| formula | symmetry | functional | result |
|---|---|---|---|
| HgZn3SeTeS2 | Pmm2 | Stillinger-Weber (force field) | Hill shear modulus 29.40 GPa; E$_{VRH}$ 78.56 GPa; highest zone-center phonon frequency of the computed cell 429.5 1/cm; alloy formation enthalpy from the Pmm2 parent compounds HgZn$_{3}$SeTe$_{3}$ and HgZn$_{3}$SeS$_{3}$ 9.613 meV/atom; ν$_{H}$ 0.336; polycrystalline P-wave velocity 4.527 km/s |
| Cs2InScS4 | P-3m1 | LDA | Hill shear modulus 28.53 GPa; E$_{VRH}$ 72.91 GPa; c$_{11}$ 88.60 GPa; c$_{12}$ 36.63 GPa; c$_{13}$ 33.50 GPa |
| monoclinic RbKAuAs | P2$_{1}$/m | PBEsol | Hill shear modulus 9.90 GPa; E$_{VRH}$ 25.75 GPa; ν$_{H}$ 0.300; polycrystalline P-wave velocity 2.525 km/s; transverse elastic wave velocity in the polycrystal 1.350 km/s |
| trigonal InGa$_{5}$As$_{6}$ | P3m1 | GFN1-xTB (tight binding) | Hill shear modulus 27.31 GPa; E$_{VRH}$ 70.95 GPa; c$_{11}$ 97.79 GPa; c$_{12}$ 41.42 GPa; c$_{13}$ 31.75 GPa; c$_{33}$ 124.4 GPa |
| orthorhombic ordered Hf$_{2.5}$Ti$_{0.5}$In | C222 | PET-OMAD-S (machine-learned potential) | Hill shear modulus 49.52 GPa; E$_{VRH}$ 128.1 GPa; highest zone-center phonon frequency of the computed cell 197.3 1/cm; alloy formation enthalpy from the I4/mmm parent compounds Ti$_{3}$In and Hf$_{3}$In 15.02 meV/atom; ν$_{H}$ 0.293; polycrystalline P-wave velocity 3.788 km/s |
| At2Cl | C2 | LDA | Hill shear modulus 5.85 GPa; E$_{VRH}$ 15.57 GPa; ν$_{H}$ 0.331 |
| HfNb2Si2C5 | P3m1 | SevenNet-0 (machine-learned potential) | Hill shear modulus 52.85 GPa; E$_{VRH}$ 146.0 GPa; c$_{11}$ 290.0 GPa; c$_{12}$ 146.9 GPa; c$_{13}$ 157.4 GPa; c$_{33}$ 355.1 GPa |
| orthorhombic Sc$_{2}$TiCu$_{3}$ | Cmmm | MACE-MPA-0 (machine-learned potential) | Hill shear modulus 41.11 GPa; E$_{VRH}$ 107.2 GPa; ν$_{H}$ 0.303; polycrystalline P-wave velocity 5.115 km/s; transverse elastic wave velocity in the polycrystal 2.719 km/s; Debye temperature from elastic constants 356.4 K |
| Ga6AsSb5 | P3m1 | PET-OMAD-S (machine-learned potential) | Hill shear modulus 27.32 GPa; E$_{VRH}$ 69.44 GPa; c$_{11}$ 91.86 GPa; c$_{12}$ 32.13 GPa; c$_{13}$ 26.40 GPa; c$_{33}$ 100.5 GPa |
| Y₂Mn₄SnSi₃ | Amm2, #38 | SevenNet-l3i5 (machine-learned potential) | Hill shear modulus 51.22 GPa; E$_{VRH}$ 132.7 GPa; highest zone-center phonon frequency of the computed cell 354.9 1/cm; alloy formation enthalpy from the I4/mmm parent compounds YMn$_{2}$Si$_{2}$ and YMn$_{2}$Sn$_{2}$ 21.97 meV/atom; ν$_{H}$ 0.295; polycrystalline P-wave velocity 5.448 km/s |
| orthorhombic IrBiTe | Pca2$_{1}$ | PBEsol | Hill shear modulus 71.03 GPa; E$_{VRH}$ 179.2 GPa; ν$_{H}$ 0.262; polycrystalline P-wave velocity 4.168 km/s; transverse elastic wave velocity in the polycrystal 2.368 km/s |
| trigonal ZrSn$_{2}$O$_{6}$ | P$\bar{3}$1m | LDA | Hill shear modulus 98.96 GPa; E$_{VRH}$ 256.2 GPa; c$_{11}$ 362.3 GPa; c$_{12}$ 172.6 GPa; c$_{13}$ 155.8 GPa |